DFT (r2SCAN) run on Ba3Cu2Ga3 (C2/m) finished: gallium 4p occupation number per atom = 2.8, Ga 4p-band center vs. E_F (occupied states) = -1.43 eV
DFT (r2SCAN) run on La5MgS8 (I-4) finished: lanthanum 5d occupation number per atom = 1.8, lanthanum 4f occupation number per atom = 0.2, La 4f-band center vs. E_F (occupied states) = -3.54 eV, sulfur 3p occupation number per atom = 4.7, S 3p-band center vs. E_F (occupied states) = -4.40 eV
r2SCAN+rVV10 run on C24H12Cl4N4O2S8 (P-1) finished: carbon 2p occupation number per atom = 2.5, C 2p-band center vs. E_F (occupied states) = -6.46 eV, hydrogen 1s occupation number per atom = 0.6, H 1s-band center vs. E_F (occupied states) = -8.22 eV, oxygen 2p occupation number per atom = 4.6, O 2p-band center vs. E_F (occupied states) = -4.57 eV
DFT (r2SCAN) run on In3Ga8Sn (R3m) finished: gallium 4p occupation number per atom = 1.8, Ga 4p-band center vs. E_F (occupied states) = -4.31 eV, tin 5s occupation number per atom = 1.6, Sn 5s-band center vs. E_F (occupied states) = -6.07 eV, tin 5p occupation number per atom = 2.0, Sn 5p-band center vs. E_F (occupied states) = -3.24 eV
r2SCAN+rVV10 run on Ba2SrPt4Sb3 (P-4m2) finished: barium 5p occupation number per atom = 6.0, Ba 5p-band center vs. E_F (occupied states) = -13.71 eV, platinum 5d occupation number per atom = 9.3, Pt 5d-band center vs. E_F (occupied states) = -3.23 eV, antimony 5s occupation number per atom = 1.7, Sb 5s-band center vs. E_F (occupied states) = -9.95 eV
DFT (r2SCAN) run on Ti2Ni2CuAl5 (P4/mbm) finished: titanium 3d occupation number per atom = 2.9, Ti 3d-band center vs. E_F (occupied states) = -1.86 eV, nickel 3d occupation number per atom = 8.9, Ni 3d-band center vs. E_F (occupied states) = -2.63 eV, copper 3d occupation number per atom = 9.7, Cu 3d-band center vs. E_F (occupied states) = -3.68 eV
DFT (r2SCAN) run on Pd4Pt4Ga (I4/mmm) finished: palladium 4d occupation number per atom = 9.2, Pd 4d-band center vs. E_F (occupied states) = -2.89 eV, platinum 5d occupation number per atom = 9.0, Pt 5d-band center vs. E_F (occupied states) = -3.14 eV, gallium 4s occupation number per atom = 1.1, Ga 4s-band center vs. E_F (occupied states) = -7.37 eV
DFT (r2SCAN) run on TiPdPtIn (F-43m) finished: indium 5s occupation number per atom = 1.2, In 5s-band center vs. E_F (occupied states) = -6.83 eV, indium 5p occupation number per atom = 2.5, In 5p-band center vs. E_F (occupied states) = -3.71 eV